First-principles data

Q: What does r2SCAN+rVV10 give for triclinic MnSc4Cr5ReO28 (space group P1)?
A: The formation energy is -2.23 eV/atom.